Computed values

Calculations on SrAg2P4O12 (space group P4/nbm) with HSE06 hybrid DFT yield an electronic permittivity of 2.71, a refractive index of 1.65, a birefringence of 0.001, a reflectance below the gap of 0.060 and an electronic polarisability of 21.9 Å³ per formula unit.
With r2SCAN meta-GGA, we obtain for chalcopyrite BeSiAs2 (space group I-42d) an electronic permittivity of 9.64, an ionic permittivity of 0.98, a refractive index of 3.10, a birefringence of 0.017, a reflectance below the gap of 0.263 and an electronic polarisability of 13.4 Å³ per formula unit.